ordered Na₀.₅Li₀.₅InO₂ in I4̄
functional: r2SCAN+D3(BJ)
remark: doubtful: the cell and its end members may not have kept one structure
energy relative to the composition-weighted average of NaInO₂ and LiInO₂ in their I4̄2d forms: 22.47 meV atom⁻¹